Computed values

## Ca2Rh4ZnSb3 (P-4m2)
r²SCAN results
states at Fermi level with spin-orbit coupling: 0.52 per eV per atom

## cubic aluminium nitride (Fm3̄m, cubic)
r²SCAN results
electron effective mass: 0.42 electron masses

## triclinic C₂₀H₁₄N₄O₄ (P1̄, triclinic)
r2SCAN+rVV10 shifted to the HSE06 gap results
calculated onset above band gap: 0.18 eV
onset of direct absorption at 10 per μm: 2.42 eV
direct absorption at 589 nm: 0.00 per μm
efficiency of an ideal solar cell 0.5 μm thick by direct absorption: 10.3 %

## tetragonal Na₃Cl (P4/mmm, tetragonal)
r2SCAN+rVV10 results
permittivity at 633 nm (ε1): -1.7
permittivity at 633 nm (ε2): 2.8